Calculated properties

RPBE at r²SCAN's lattice predicts that the La-P pair (La_Zr–P_Si) in zirconium silicate (ZrSiO4) (I41/amd, no. 141) (C1-symmetric defect with net charge -2) has an average distance between the defect P atom and 3 neighboring O atoms of 1.580 Å.
r2SCAN gives the N-P pair (N_O–P_Si) in zircon-type hafnium silicate (charge state +1, Cs symmetry) an average distance between the defect P atom and 3 neighboring O atoms of 1.538 Å, a d(N–P) at the defect of 1.626 Å and a net spin magnetic moment of 1 μB.